Computed values

According to LAK on r2SCAN geometries, an O atom (neighbours Ga at 1.84 Å (which has 4 O), Zn at 1.92 Å (3 O), Zn at 1.94 Å (5 O); 2.42 Å from the defect) at interstitial H (charge 0; as H on metal; nearest metals Zn at 1.7 Å, Zn at 2.0 Å, Ga at 2.7 Å, Zn at 2.9 Å and In at 3.2 Å) in amorphous form of InGaZnO4 (remark: a learned potential made the glass; this form is never the stable one in HSE06) has an integrated s spin density within the atom's PAW sphere of 0.005 electrons and a p-electron spin moment of the atom within its PAW sphere of 0.137 electrons.

At the RPBE level, carbon at the (10-11)[1-210] symmetric tilt grain boundary in hcp ruthenium (one solute per 0.66 nm² of boundary area) (remark: the same calculation in r2SCAN missed its lab check) shows an E_seg,min (from a bulk Ru interstitial site, negative if bound) of -0.38 eV.

At the detailed balance with unit sticking on r2SCAN+rVV10//rev-vdW-DF2 level, SiF2 on Mo(321) (remark: the same calculation in rev-vdW-DF2 missed its lab check on binding energies) shows a log10 k_des(200 °C) in s⁻¹ of -19.8, a log10 k_des(300 °C) in s⁻¹ of -13.5 and a log10 k_des(400 °C) in s⁻¹ of -9.0.

According to rev-vdW-DF2 on r2SCAN+rVV10 geometries, one F atom on unsupported defective graphene (single C vacancy) (translocation transition state) has a total spin moment Ms of 1 μB.

According to transition-state theory on rev-vdW-DF2 with r2SCAN+rVV10's prefactor, atomic Pt on single-layer graphene (isolated adatom) (remark: the same calculation in r2SCAN+rVV10 missed its lab check on barriers) has a per-path rate constant for hopping in the lowest-barrier direction at 25 °C of 5.1e+09 s⁻¹, a per-path rate constant for hopping in the lowest-barrier direction at 100 °C of 1.7e+10 s⁻¹ and a per-path rate constant for hopping in the lowest-barrier direction at 250 °C of 6.7e+10 s⁻¹.

At the r²SCAN level, Sc-doped polar orthorhombic HfO2 (Pca2₁) with Sc on 12.5% of cation sites and charge-compensating vacancies on 3.12% of O sites (biaxially strained (-2%) (001) film, one Hf28Sc4O62 special quasi-random supercell, monodomain state, direction 1 the long axis and direction 3 the polar axis, with P measured from fluorite) (remark: not checked against measurements) shows a stiffness tensor element c11 of 426 GPa, a stiffness tensor element c22 of 415 GPa, a stiffness tensor element c33 of 428 GPa, a stiffness tensor element c23 of 152 GPa, a stiffness tensor element c13 of 133 GPa and a stiffness tensor element c12 of 189 GPa.

According to r2SCAN with spin–orbit coupling + Boltzmann transport with a constant mean free path, MoP2 (space group Cmc2_1) (at the r2SCAN equilibrium geometry, lattice constants ordered a < c < b) (remark: the same calculation in r2SCAN missed its lab check; so anisotropic that a polycrystal's value can lie far from the mean) has an apparent carrier concentration from the magnitude of the mean Hall coefficient at 295 K of 0.695 ×10²² cm⁻³ and a μH/λ at 295 K (mean free path λ in nm) of 1.87 cm²/(V s).

At the r2SCAN+rVV10 level, one He atom in amorphous Ga2O3 (at one cell's bottleneck, in a ring of 4 Ga and 4 O atoms, centred 1.59 Å from the nearest atom of the undisturbed glass, closest contact He to O 2.06 Å, at the transition state) (remark: a learned potential made the glass) shows a net Bader charge of the helium atom of -0.04 e, a largest shift in position of a host atom of 0.49 Å and a glass strain energy of 0.44 eV.

According to r2SCAN+rVV10, Pd substitutional at the Mo site of freestanding single-layer 2H-MoS2 (remark: a lower bound, as the guest's own compounds aren't counted; not checked against measurements) has a neutral defect formation energy (Mo-rich, Pd from fcc Pd) of 5.18 eV and a neutral defect formation energy (S-rich, Pd from fcc Pd) of 2.41 eV.

According to HSE06 on r2SCAN geometries, an In atom (neighbours O at 2.05, 2.15, 2.17, 2.17 and 2.25 Å; nearest metal Ga at 3.09 Å; 4.56 Å from the defect) at an O vacancy (charge +1; the missing O was bonded to 2 In and 1 Ga; nearest metals Ga at 2.0 Å, In at 2.3 Å, In at 2.7 Å, Zn at 3.6 Å and Ga at 3.8 Å) in amorphous In-Ga-Zn oxide (In:Ga:Zn = 10:1:1) (remark: not checked against measurements; a learned potential made the glass; this method's Ga and In couplings were 30 to 70% too small in two measured radicals; the isotropic part lacks core polarization; this form is never the stable one in HSE06) has a ¹¹⁵In Fermi contact hyperfine coupling of 178 MHz, a ¹¹⁵In hyperfine coupling tensor principal component (smallest in magnitude) of 176 MHz, a middle eigenvalue of the In-115 hyperfine matrix (ordered by magnitude) of 176 MHz and a largest-magnitude principal value of the ¹¹⁵In hyperfine tensor of 182 MHz.

According to RPBE//r2SCAN+rVV10, the reaction PH3(g) + H* → PH2* + H2(g) (exchange with a surface group; the two bonds swap partners) at a surface Si atom on H-covered Si(001)-2×1, strained by −3.0% in its plane (2.22 nm² cell) (remark: not checked against measurements) has an adsorption energy of the reactant before it reacts (negative values mean binding) of 0.23 eV, a reaction energy ΔE, separated reactants → separated products of -0.05 eV, a reaction energy from separated reactants to adsorbed products, before desorption of 0.04 eV and an energy of desorption of the gaseous product of -0.08 eV.

According to rev-vdW-DF2, the reaction CHCNH2* → CCNH2* + H* on Ni/Si-terminated NiSi(111) (remark: not checked against measurements) has a reaction energy with each species adsorbed separately of 0.33 eV.

According to ωB97M-V/C-PCM//B3LYP-D4, the aqueous cleavage of the Si-Si bond of SiH(OH)-SiH2 in the ring SiH(OH)(SiH2)4 (a cluster model of amorphous silicon) by F⁻ (3 additional explicit water molecules, 1 M etchant, associative mechanism) (remark: this method missed its lab check) has a Gibbs energy change ΔG for forming the prereaction complex from the separated reactants at 25 °C of 15.4 kJ/mol, an activation free energy from the separated reactants to the first transition state (Si–F bond formation) at 25 °C of 31.5 kJ/mol, a ΔG of the first intermediate (adduct) vs. separated reactants at 25 °C of 22.0 kJ/mol, a G(TS2) − G(separated reactants) for the Si–Si bond-breaking step at 25 °C of 28.3 kJ/mol, a ΔG(IM2) relative to isolated reactants (bond cleaved, new group on central atom, T = 25 °C) of 15.0 kJ/mol and a G(TS3, H transfer) − G(isolated reactants) at 25 °C of 18.9 kJ/mol.

At the r2SCAN+rVV10 level, a freestanding (001)-oriented tetragonal HfO2 (P42/nmc) thin film with a thickness of 6 cation layers (symmetry-constrained bare slab at +3% biaxial strain, indexed to a 3.6 × 3.6 × 5.2 Å cell) (remark: not checked against measurements; keeps its phase only while its symmetry is held) shows an average bond length of 2-fold coordinated surface O of 2.04 Å, a mean Bader charge qB of μ_2-O at the surface of -1.27 e, an average bond length of 4-fold coordinated surface O of 2.27 Å and a mean Bader charge qB of μ_4-O at the surface of -1.34 e.

At the HSE level, Fe substitutional at the Mo site of freestanding single-layer 2H-MoTe2 shows a highest stable charge state of 1 e and a most negative stable charge state of -1 e.

According to transition-state theory on r2SCAN+rVV10, the reaction [C2H3O2]* + WCl5 → Cl* + [C2H3O2]WCl4* at a full inhibitor layer of acetic acid (bound by AcOH → C2H3O2* + ½ H2; 7.4 per nm²) on clean (110) surface of tungsten (1.48 nm² slab cell, gas phase at 10 Pa) (remark: not checked against measurements; from a constrained structure, not a true saddle; the adsorbed precursor is ionized, so this holds only at about one per cell; the final products' energy is unknown; with estimated vibrations) has a log10 of the net rate per site in s⁻¹ at 250 °C, ignoring competing reactions of -27.8, a log10 of the net rate per site in s⁻¹ at 400 °C, ignoring competing reactions of -21.7 and a log10 of the net rate per site in s⁻¹ at 550 °C, ignoring competing reactions of -17.9.